DFT results

We ran PBE0@PBE on cubic Ca2AlSbO6 (space group Fm-3m, no. 225) and found that its computed smallest direct gap is 5.300 eV.